Simulation summary

PBEsol+SOC gives Sc4C2SbSe (space group P-6m2, #187) a SC transition temperature (mu star = 0.10) of 0.17 K and a SC transition temperature (mu star = 0.16) of 0.00 K.

r2SCAN meta-GGA predicts that Ag2CdSiTeS3 (space group Cm, #8) has an electron-phonon contribution to the band gap temperature coefficient at room temperature (fixed lattice) of -0.32 meV/K, a band gap ZPR at fixed lattice parameters of -74 meV and an electron-phonon renormalization of the band gap at room temperature (fixed lattice) of -141 meV.